formula; space group; functional; remark; result
CaTiSeO₆; P312, No. 149; HSE06 hybrid DFT; doubtful; hole mass (harmonic mean over directions) 5.246 m_e
AgAuSnO2; C2/c; DFT (PBEsol); -; "hole mass (harmonic mean over directions) 0.401 m_e; shear modulus (Hill average) 17.92 GPa; Young's modulus (Hill average) 49.25 GPa; Poisson's ratio (Hill average) 0.374; longitudinal speed of sound in a polycrystal 3.093 km/s"